DFT results

Formula, Symmetry, System, Functional, Remark, Result
zincite (ZnO), -, "sodium dopant on a zinc site paired with a sulfur dopant on an oxygen site, charge 0, spin 1/2, about C3v symmetry, nucleus: Zn with 4 O at 1.94 to 2.01 Å, 5.04 Å from the atom with the most spin, mean of 3 alike", DD-PBE0 on HSE06 geometries, this charge is never the stable one, ⁶⁷Zn quadrupolar coupling constant C_Q 5.36 MHz; N↑ − N↓ in the atom's Voronoi cell 0.002 electrons
InGaZnO4, P2/m, "lithium dopant on a zinc site paired with a zinc-on-gallium antisite, Ga and Zn ordered in rows, charge +1, spin 3/2, about C1 symmetry, nucleus: Zn with 4 O at 1.94 to 1.98 Å, 6.26 Å from the atom with the most spin", r2SCAN on HSE06 geometries, -, ⁶⁷Zn quadrupolar coupling constant C_Q -7.09 MHz; N↑ − N↓ in the atom's Voronoi cell 0.037 electrons
zincblende GaAs, F-43m, "gallium-on-arsenic antisite paired with a zinc dopant on a gallium site, charge 0, spin 1/2, about Cs symmetry, nucleus: Zn with 3 As at 2.39 to 2.40 Å, part of the defect, 3.13 Å from the atom with the most spin", PBEsol on HSE06 geometries, probably depends on the cell's size, ⁶⁷Zn quadrupolar coupling constant C_Q 49.7 MHz; N↑ − N↓ in the atom's Voronoi cell 0.005 electrons
HfSiO4, I41/amd, "Zn on Hf's site, charge -1, spin 1/2, about Cs symmetry, nucleus: Zn with 6 O at 2.06 to 2.26 Å, part of the defect, 2.7 Å from the atom with the most spin", HSE06 hybrid DFT, this charge is never the stable one, ⁶⁷Zn quadrupolar coupling constant C_Q 15.9 MHz; quadrupolar asymmetry parameter η_Q 0.14; N↑ − N↓ in the atom's Voronoi cell 0.001 electrons; s-orbital spin population in the atom's PAW sphere -0.001 electrons; p-orbital spin population in the atom's PAW sphere -0.002 electrons; d contribution to the site's PAW-sphere spin magnetisation 0.005 electrons
wurtzite AlN, P63mc, "Be on Al's site next to Zn on Al's site, charge +1, spin 3/2, about Cs symmetry, nucleus: Zn with 4 N at 1.91 to 2.17 Å, part of the defect, 5.13 Å from the atom with the most spin", PBEsol on HSE06 geometries, "a lower, rearranged state exists; a state with opposed spins is lower; the ground state is unsure; not a gapped ground state in this method", ⁶⁷Zn quadrupolar coupling constant C_Q -37.1 MHz; N↑ − N↓ in the atom's Voronoi cell 0.122 electrons
wurtzite GaN, P63mc, "Be on Ga's site next to Zn on Ga's site, charge -1, spin 1/2, about C1 symmetry, nucleus: Zn with 4 N at 1.97 to 2.30 Å, part of the defect, 2.3 Å from the atom with the most spin", PBEsol on HSE06 geometries, -, ⁶⁷Zn quadrupolar coupling constant C_Q 43.4 MHz; N↑ − N↓ in the atom's Voronoi cell 0.042 electrons
bixbyite In2O3, Ia-3, "Sn on In's site next to Zn on In's site, charge +1, spin 1/2, on the In site with 6 O at a mean 2.19 Å and the In site with 6 O at a mean 2.19 Å, about C1 symmetry, nucleus: Zn with 4 O at 2.01 to 2.15 Å, part of the defect, 2.63 Å from the atom with the most spin", PBEsol on HSE06 geometries, "a lower, rearranged state exists; the sign means little, as η is near 1", ⁶⁷Zn quadrupolar coupling constant C_Q -9.00 MHz
zinc-blende GaP, F-43m, "Cd on Ga's site next to Zn on Ga's site, charge -1, spin 1/2, about Cs symmetry, nucleus: Zn with 4 P at 2.34 to 2.39 Å, part of the defect, 2.36 Å from the atom with the most spin", DD-PBE0 on HSE06 geometries, -, ⁶⁷Zn quadrupolar coupling constant C_Q 12.0 MHz; N↑ − N↓ in the atom's Voronoi cell 0.027 electrons
diamond cubic Si, Fd-3m, "substitutional bismuth paired with substitutional zinc, charge 0, spin 1/2, about Cs symmetry, nucleus: Zn with 3 Si at 2.33 to 2.44 Å and 1 Bi at 2.66 Å, part of the defect, 2.44 Å from the atom with the most spin", DD-PBE0 on HSE06 geometries, probably depends on the cell's size, ⁶⁷Zn quadrupolar coupling constant C_Q -34.1 MHz; N↑ − N↓ in the atom's Voronoi cell 0.096 electrons